Simulation summary

crystal & functional & remark & harmonic free energy of adsorption at 10 Pa and 200 °C [eV] & harmonic free energy of adsorption at 10 Pa and 300 °C [eV] & harmonic free energy of adsorption at 10 Pa and 400 °C [eV] \\
\hline
AlBr adsorbed on Mo(110) & RPBE//rev-vdW-DF2 & the same calculation in rev-vdW-DF2 missed its lab check on binding energies; some starts fell apart, so it may be short-lived & -1.22 & -0.98 & -0.75 \\